* NiCoRuSi$_6$ (space group #107): BLYP volume per atom 15 Å^3/atom